Calculated properties

According to r²SCAN+rVV10, the reaction Ru(tmm)(CO)3 → Ru(tmm)(CO)2* + CO (Ru(tmm)(CO)3 = tricarbonyl(trimethylenemethane)ruthenium) at a full inhibitor layer of HCOOH (bound by HCOOH + OH* → CHO2* + H2O; 4.1 per nm²), less one molecule per cell, on amorphous SiO2 with 4.1×10¹⁴ OH/cm² (in-plane cell area 1.45 nm²) (remark: one patch of a glass that a learned potential made; the slab has a lower form) has a Bader charge of the reacting O atom at the transition state of -1.67 e, a Bader charge of the reacting Ru atom at the transition state of 0.85 e and a Bader charge of the reacting C atom at the transition state of 1.15 e. According to r²SCAN+rVV10, the reaction O-H* + Hf(MeCp)2Me(OMe) → O-Hf(MeCp)2(OMe)* + CH4 (Hf(MeCp)2Me(OMe) = methoxo(methyl)bis(methylcyclopentadienyl)hafnium) at a full inhibitor layer of butanethiol (bound by BuSH + OH* → C4H9S* + H2O; 3.3 per nm²) on amorphous HfO2 with 6.7 OH per nm² (1.19 nm² cell) (remark: a surface atom is drawn up, over an unknown barrier; an unconfirmed saddle; one patch of a glass that a learned potential made) has a Bader charge of the reacting O atom at the transition state of -1.31 e, a Bader charge of the reacting H atom at the transition state of 0.51 e, a Bader charge of the reacting Hf atom at the transition state of 2.37 e and a Bader charge of the reacting C atom at the transition state of -0.46 e. According to r²SCAN+rVV10, the reaction OH* + pyrrole → NC4H4* + H2O on amorphous Al2O3 with 7.2×10¹⁴ OH/cm² (in-plane cell area 1.11 nm²) (remark: one patch of a glass that a learned potential made; other bonds change too; the slab has a lower form) has a Bader charge of the reacting O atom at the transition state of -1.31 e, a Bader charge of the reacting N atom at the transition state of -1.40 e and a Bader charge of the reacting H atom at the transition state of 0.58 e.